## Sr8Cr7TeO32 in P1, (111) facet, nonmagnetic calculation
DFT-r2SCAN results
surface energy: 0.4 J/m2

## In4Sn3O12 in P-1, (01-1) facet
DFT-r2SCAN results
surface energy: 1.1 J/m2

## ZrNbN3 in Pnma, (100) facet
DFT-r2SCAN results
surface energy: 1.2 J/m2

## LuBiO4 in P4/nbm, (212) facet
DFT-r2SCAN results
surface energy: 1.1 J/m2

## Sc6CoTe2 in P-62m, (10-10) surface
DFT-r2SCAN results
surface energy: 0.8 J/m2

## beta-ZnC2O4, (012) facet
DFT-r2SCAN results
surface energy: 0.3 J/m2

## BaCaGaF7 in P2/c, (111) surface
DFT-r2SCAN results
surface energy: 0.5 J/m2

## Sc2Zn2Al in Cmmm, (001) facet
DFT-r2SCAN results
surface energy: 1.4 J/m2

## Mn3Fe9Co in P1, (03-4) surface
DFT-r2SCAN results
surface energy: 2.4 J/m2

## ordered Mg0.25Cd0.75Se in P-43m, (310) facet
r2SCAN+rVV10 results
remark: perhaps lowered by a distortion
surface energy: 0.6 J/m2

## HoRh2Si2 in I4/mmm, (105) facet
DFT-r2SCAN results
surface energy: 1.8 J/m2

## Ru3Ir5 in I-4m2, (116) facet
DFT-r2SCAN results
surface energy: 3.0 J/m2

## Pd4AlSi in Pnma, (001) facet
DFT-r2SCAN results
surface energy: 1.6 J/m2

## NaAg7Ga8O16 in P1, (10-2) facet
DFT-r2SCAN results
surface energy: 1.0 J/m2

## PaZr2 in P6/mmm, (11-20) surface
r2SCAN+rVV10 results
remark: perhaps lowered by a distortion
surface energy: 1.7 J/m2

## Nb5Sn in Cmmm, (010) facet
DFT-r2SCAN results
surface energy: 1.8 J/m2

## LaGaSn in Cmcm, (041) facet
r2SCAN+rVV10 results
remark: perhaps lowered by a distortion
surface energy: 0.5 J/m2

## La3Te4 in I-43d, (321) surface
r2SCAN+rVV10 results
surface energy: 0.7 J/m2

## Ca2CdP2 in Cmc21, (150) facet
r2SCAN+rVV10 results
surface energy: 1.0 J/m2

## Cu2GeSeS2 in Imm2, (010) facet
DFT-r2SCAN results
surface energy: 0.4 J/m2

## Ba2Ge2Te5 in Pna21, (100) surface
r2SCAN+rVV10 results
surface energy: 0.5 J/m2

## TiVRe2 in Fm-3m, (211) facet
DFT-r2SCAN results
surface energy: 3.5 J/m2

## ordered RbNa2SbSe3.875S0.125 in Cm, (110) facet
DFT-r2SCAN results
surface energy: 0.3 J/m2

## Sr2Cu3Ge5 in Ibam, (120) facet
DFT-r2SCAN results
surface energy: 0.8 J/m2